{"formula": "C2H6Se6", "sg": "P21/c", "xc": "HSE06+D3(BJ)", "electron effective mass [electron masses]": 1.46}
{"formula": "C3H3BrO2", "sg": "Cmc21", "case": "under an applied pressure of 1 GPa", "xc": "r²SCAN+D3(BJ)", "electron effective mass [electron masses]": 3.00}
{"formula": "wurtzite CdSe", "sg": "P63mc", "case": "+6.75% shear strain between [11-20] and [0001]", "xc": "TPSS", "electron effective mass [electron masses]": 0.07, "expt.": "unstrained CdSe (P63mc): electron mass = 0.13 m_e (at Γ)"}
{"formula": "SnGeSc4Te8", "sg": "R3m", "xc": "DFT (r2SCAN)", "electron effective mass [electron masses]": 0.87}
{"formula": "Mg2Ga2O5", "sg": "P63/mmc", "xc": "DFT-PBEsol", "electron effective mass [electron masses]": 0.26}
{"formula": "CSe2", "sg": "Pa-3", "xc": "rVV10", "electron effective mass [electron masses]": 1.66}
{"formula": "NaAg3HfTe4", "sg": "P-43m", "case": "under uniaxial strain of +2.4% in the [001] direction, other dimensions fixed", "xc": "GLLB-SC", "electron effective mass [electron masses]": 0.33}
{"formula": "Al4SiC4", "sg": "P63mc", "xc": "hybrid DFT (HSE06)", "electron effective mass [electron masses]": 0.32}
{"formula": "Cs2MnF6", "sg": "P-3m1", "case": "(0001) in-plane biaxial strain of -1%", "xc": "DFT (LDA)", "remark": "doubtful", "electron effective mass [electron masses]": 6.93}
{"formula": "IrBiSe", "sg": "P213", "case": "-1.6% uniaxial strain along [111]", "xc": "DFT (r2SCAN)", "electron effective mass [electron masses]": 0.26}
{"formula": "Ba2SrI6", "sg": "P-62m", "xc": "DFT (r2SCAN)", "electron effective mass [electron masses]": 0.52}
{"formula": "ZnS", "sg": "P63mc", "case": "+2.25% uniaxial strain parallel to [1-100]", "xc": "DFT (r2SCAN)", "electron effective mass [electron masses]": 0.19, "expt.": "unstrained ZnS (phase not stated): electron mass = 0.28 m_e (300 K)"}
{"formula": "TiSSe", "sg": "I212121", "case": "-1% uniaxial strain parallel to [010]", "xc": "GFN1-xTB (tight binding)", "remark": "doubtful: it relaxed to a cell whose proportions differ from the given one's by over 8%", "electron effective mass [electron masses]": 2.87}
{"formula": "Sr2NbN3", "sg": "C2/c", "case": "(001) in-plane biaxial strain of +2%", "xc": "DFT (r2SCAN)", "remark": "doubtful", "electron effective mass [electron masses]": 2.79}
{"formula": "Li2LaYS4", "sg": "I-4m2", "xc": "r²SCAN-L", "remark": "doubtful", "electron effective mass [electron masses]": 0.80}
{"formula": "calcium titanate-type MgAl2O4", "xc": "PBEsol+D3", "electron effective mass [electron masses]": 0.36}
{"formula": "AgCN", "sg": "R3m", "xc": "mTASK", "electron effective mass [electron masses]": 0.70}
{"formula": "HfZrMo4O16", "sg": "C2/m", "xc": "DFT-PBEsol", "remark": "doubtful", "electron effective mass [electron masses]": 0.93}
{"formula": "Ag3PS4", "sg": "I-42m", "xc": "DFT (r2SCAN)", "electron effective mass [electron masses]": 0.23}
{"formula": "Al3InP4S12Se4", "sg": "P1", "xc": "DFT-PBEsol", "electron effective mass [electron masses]": 0.74}
{"formula": "RbK2Cu3Sb2", "sg": "R-3m", "xc": "DFT (r2SCAN)", "remark": "doubtful", "electron effective mass [electron masses]": 0.37}
{"formula": "ZnZrO3", "sg": "I4/mcm", "xc": "DFT-PBEsol", "electron effective mass [electron masses]": 0.24}
{"formula": "RbBiSTe", "sg": "R3m", "xc": "DFT-PBEsol", "electron effective mass [electron masses]": 0.16}
{"formula": "gray Se", "xc": "DFT (LDA)", "remark": "doubtful: it relaxed to a cell whose proportions differ from the given one's by over 8%", "electron effective mass [electron masses]": 0.05}